Computed values

We ran GGA-PBE on Fe3NiAs8 in P2/m and found that its volume is 15.6 Å³/atom. We ran GGA-PBEsol on Ga$_{2}$InScO$_{6}$ in R3 and found that its volume is 10.8 Å³/atom. We ran PET-OMat-S (machine-learned potential) on PtCo$_{2}$MnFe$_{4}$ in P4/mmm and found that its volume is 12.2 Å³/atom. When Zn$_{3}$Hg$_{2}$Te$_{2}$SSe$_{2}$ in Cm is calculated with Stillinger-Weber (force field), the volume is 26.1 Å³/atom.